PBE0@PBE gives the (010) surface of Mg3CdO4 (space group C2/m) (7.7 Å film) a calculated band gap of 2.99 eV.
PBEsol predicts that TiSi<sub>2</sub>O<sub>6</sub> (space group C2) has a volume of 14.7 Å³/atom.
mBJ predicts that a Ge substitutional on N (site 1 of 2) in beta-Si<sub>3</sub>N<sub>4</sub> (1 in every 16 substituted) has a net spin moment of the cell of 1 μB and a largest spin moment on one atom of 0.230 μB.
PBEsol gives AlScGaN<sub>3</sub> (space group I4mm) a lattice constant a of 3.048 Å and a lattice constant c of 12.62 Å.
r2SCAN predicts that ordered Sc<sub>0.5</sub>In<sub>0.5</sub>N (space group R3m) has a calculated band gap of 1.60 eV.
r2SCAN gives a (11-20) slab of Ba<sub>2</sub>N (space group R-3m) (7.8 Å thick) a surface energy of 0.24 J/m2.
PBEsol gives a (110) slab of TiCoCuAl (space group P4mm) (6.0 Å thick) a mean distance to the nearest neighbour of 2.433 Å, a distance between the film's outermost nuclei of 4.316 Å and a shortest distance between two atoms of 2.352 Å.
PBEsol predicts that a (110) slab of TiNiSi (space group F-43m) (3.9 Å thick) (remark: doubtful: it includes the strain energy of another functional's geometry) has a surface energy of 2.43 J/m2.